{"compound": "trigonal Lu2O2Se", "space_group": "P-3m1", "system": "using the Y2O2Se cell parameters", "method": "r²SCAN", "calculated band-gap energy [eV]": 2.29}
{"compound": "triclinic ZnCdMgSe3", "space_group": "P1", "method": "HSE", "calculated band-gap energy [eV]": 2.45}
{"compound": "orthorhombic LiPdSc2", "space_group": "Immm", "method": "LDA", "calculated band-gap energy [eV]": 0.00}
{"compound": "hexagonal Mo6Ge2P", "space_group": "P-62m", "system": "using the V6Ge2P cell parameters", "method": "HSE", "calculated band-gap energy [eV]": 0.00}